Calculations on Th2CI3 (space group Ibam) with DFT-r2SCAN yield a total magnetic moment per atom of 0.00 μB per atom. With DFT-r2SCAN, we obtain for PdAl2 (space group Fm-3m) a cell volume per atom of 17.1 A^3/atom. With DFT-r2SCAN, we obtain for monoclinic Mn2TiS4 (space group Cm) a cell volume per atom of 18.3 A^3/atom. Calculations on Ag2CdGeTe2Se2 (space group C2) with r2SCAN+rVV10 yield a theoretical smallest valence-to-conduction band separation at the same k-point of 0.33 eV. Calculations on tetragonal SrPtSn3 (space group I4mm) with r2SCAN, from the Fermi surface yield an average Drude plasma frequency of 4.20 eV. With G₀W₀@r2SCAN, with spin-orbit coupling where it matters, averaged at 300 K, over all directions, we obtain for orthorhombic ScInTe3 (space group Cmc21) (start: r²SCAN, carriers: holes) a G₀W₀ mean hole effective mass mh* of 0.43 m0. Calculations on beta-NaFeO2-type ZnGeN2 with DFT-HSE06 yield a lattice contribution to the a-axis thermal conductivity at 300 K (HSE06 + BTE) of 62.87 W/(m·K), a κL along b at 300 K (BTE, HSE06) of 63.45 W/(m·K), a c-axis κl at T = 300 K obtained by solving the BTE at the HSE06 level of 68.14 W/(m·K), a mean free path above which phonons carry half of the heat at 300 K (Boltzmann transport, HSE06) of 462.7 nm, an average lattice thermal conductivity without isotope scattering at 300 K from the Boltzmann transport equation using HSE06 of 69.81 W/(m·K) and a relative contribution of four-phonon processes to the scattering of heat-carrying modes at 300 K, from the Boltzmann transport equation with HSE06 of 3.4 %. Calculations on Tm3Sc2Al3O12 (space group Ia-3d) with DFT-r2SCAN yield a lattice thermal conductivity along the most conductive direction at 300 K (BTE, r2SCAN) of 4.35 W/(m·K). With DFT-r2SCAN, we obtain for tetragonal Sr3Ga2O6 (space group I4/mmm) a cell volume per atom of 13.6 A^3/atom. With r2SCAN+rVV10, we obtain for trigonal Al4V2O9 (space group P-3c1) a ρ_calc of 4.35 g/cm^3, an E_hull (compound itself excluded from the hull) of 52 meV/atom and an E_coh per atom of 6.46 eV atom⁻¹. With DFT-HSE06, we obtain for orthorhombic Mg2ZnTe3 (space group Cmc21) a formation energy per atom of -0.89 eV atom⁻¹. Calculations on orthorhombic HfSnO4 (space group Cmmm) with an optimally tuned hybrid with spin-orbit coupling yield a theoretical Eg of 4.87 eV.